PBEsol on r2SCAN+rVV10 geometries predicts that a T-phase (P4mm) PbTiO3 (001) layer between two grounded Pt (001) contacts (17 cation planes thick, ending in TiO2, fcc Pt strained to fit the film, abrupt single-domain model, with Sn in place of all the outermost cations at its top interface) (remark: not checked against measurements) has an energy per unit area for upward polarization relative to downward of -1.95 J m-2.

PBEsol with a finer k-mesh on r2SCAN+rVV10 geometries gives a shorted capacitor of polar (Pca21) Hf0.5Zr0.5O2 (001) between Ti-ended TiN(111) electrodes (8 cation planes thick, ordered alloy, rock-salt TiN strained to fit the film, abrupt single-domain model, polarization counted from cubic fluorite, with 1/2 O added for each outermost cation at its top interface) (remark: not checked against measurements) an energy per unit area for upward polarization relative to downward of 0.17 J m-2.

PBEsol on r2SCAN+rVV10 geometries gives a shorted capacitor of tetragonal (P4mm) BaTiO3 (001) between TiN(001) electrodes (16 cation planes thick, ending in TiO2 below and BaO above, rock-salt TiN strained to fit the film, abrupt single-domain model) (remark: not checked against measurements; the electrode is strained by up to 6.1%) an energy per unit area for upward polarization relative to downward of 0.89 J m-2.

PBEsol on r2SCAN+rVV10 geometries predicts that a shorted capacitor of tetragonal (P4mm) BaTiO3 (001) between TiC(001) electrodes (16 cation planes thick, ending in TiO2 below and BaO above, rock-salt TiC strained to fit the film, abrupt single-domain model) (remark: not checked against measurements; the electrode is strained by up to 8.2%) has an energy per unit area for upward polarization relative to downward of 0.35 J m-2.

PBEsol with a finer k-mesh on r2SCAN+rVV10 geometries predicts that a zero-bias MIM junction of FE Hf0.5Zr0.5O2(001) (Pca2_1) with W(110) on both sides (abrupt single-domain model, ordered alloy of 8 cation layers, bcc W coherently strained to the film, cubic fluorite as the polarization reference, 1/2 ML of H added at the top interface (1 ML = one per outermost cation)) (remark: not checked against measurements) has an energy per unit area for upward polarization relative to downward of -0.13 J m-2.

PBEsol on r2SCAN+rVV10 geometries predicts that a T-phase (P4mm) PbTiO3 (001) layer between two grounded Pd (001) contacts (16 cation planes thick, ending in TiO2 below and PbO above, fcc Pd strained to fit the film, abrupt single-domain model) (remark: not checked against measurements) has an energy per unit area for upward polarization relative to downward of -0.78 J m-2.

LDA on r2SCAN+rVV10 geometries gives a wurtzite-phase Al0.67Sc0.33N (0001) layer between two grounded Ti-terminated TiN (111) contacts (8 cation planes thick, ordered alloy with zigzag chains of the rarer cation, rock-salt TiN strained to fit the film, single domain, with 1/3 N added for each outermost cation at its top interface) (remark: not checked against measurements; the electrode is strained by up to 5.6%; an interface reacted) an energy per unit area for upward polarization relative to downward of -0.56 J m-2.

LDA on r2SCAN+rVV10 geometries gives a shorted capacitor of tetragonal (P4mm) PbTiO3 (001) between TiN(001) electrodes (16 cation planes thick, ending in TiO2 below and PbO above, rock-salt TiN strained to fit the film, abrupt single-domain model) (remark: not checked against measurements; the electrode is strained by up to 8.1%) an energy per unit area for upward polarization relative to downward of 2.02 J m-2.

LDA on r2SCAN+rVV10 geometries gives a shorted capacitor of tetragonal (P4mm) BaTiO3 (001) between SrO-ended SrRuO3(001) electrodes (17 cation planes thick, ending in TiO2, cubic perovskite SrRuO3 strained to fit the film, abrupt single-domain model, with Zr in place of all the outermost cations at its top interface) (remark: not checked against measurements) an energy per unit area for upward polarization relative to downward of 0.04 J m-2.

spin-polarized r2SCAN+rVV10 on geometries relaxed without spin predicts that a wurtzite Al0.67Sc0.33N(0001) capacitor with short-circuited Pt(111) electrodes (8 cation planes thick, ordered alloy with zigzag chains of the rarer cation, fcc Pt strained to fit the film, abrupt single-domain model, with 1/3 N removed for each outermost cation at its top interface) (remark: not checked against measurements) has an energy per unit area for upward polarization relative to downward of 0.59 J m-2.

PBEsol with a finer k-mesh on r2SCAN+rVV10 geometries predicts that a shorted capacitor of wurtzite Al0.67Sc0.33N (0001) between Al(111) electrodes (8 cation planes thick, ordered alloy with zigzag chains of the rarer cation, fcc Al strained to fit the film, abrupt single-domain model, with 1/3 O added for each outermost cation at its top interface) (remark: not checked against measurements; an electrode reconstructed) has an energy per unit area for upward polarization relative to downward of -0.21 J m-2.

PBEsol with a finer k-mesh on r2SCAN+rVV10 geometries gives a wurtzite Al0.67Sc0.33N(0001) capacitor with short-circuited Mo(110) electrodes (8 cation planes thick, ordered alloy with zigzag chains of the rarer cation, bcc Mo strained to fit the film, abrupt single-domain model, with 1 N added for each outermost cation at its top interface) (remark: not checked against measurements; an electrode reconstructed) an energy per unit area for upward polarization relative to downward of -1.79 J m-2.

LDA on r2SCAN+rVV10 geometries predicts that a shorted capacitor of polar (Pca21) Hf0.5Zr0.5O2 (001) on W(110) and under Mo(110) (8 cation planes thick, ordered alloy, bcc W and bcc Mo strained to fit the film, abrupt single-domain model, polarization counted from cubic fluorite) (remark: not checked against measurements) has an energy per unit area for upward polarization relative to downward of 0.12 J m-2.

r2SCAN+rVV10 gives a shorted capacitor of tetragonal (P4mm) PbTiO3 (001) between V(001) electrodes (16 cation planes thick, ending in TiO2 below and PbO above, bcc V strained to fit the film, abrupt single-domain model) (remark: not checked against measurements; the electrode is strained by up to 7.9%) an energy per unit area for upward polarization relative to downward of -0.03 J m-2.

RPBE on r2SCAN+rVV10 geometries gives tetragonal (P4mm) PbTiO3(001) sandwiched between SrO-terminated SrRuO3(001) electrodes under short-circuit conditions (17 cation planes thick, ending in TiO2, cubic perovskite SrRuO3 strained to fit the film, abrupt single-domain model, with Sn in place of all the outermost cations at its top interface) (remark: not checked against measurements) an energy per unit area for upward polarization relative to downward of 0.73 J m-2.

PBEsol with a finer k-mesh on r2SCAN+rVV10 geometries gives a zero-bias MIM junction of FE Hf0.5Zr0.5O2(111) (Pca2_1) with Ru(0001) on both sides (6 cation planes thick, ordered alloy, hcp Ru strained to fit the film, abrupt single-domain model, polarization counted from cubic fluorite, with La in place of all the outermost cations and 1/2 O removed for each outermost cation at its top interface) (remark: not checked against measurements) an energy per unit area for upward polarization relative to downward of -0.16 J m-2.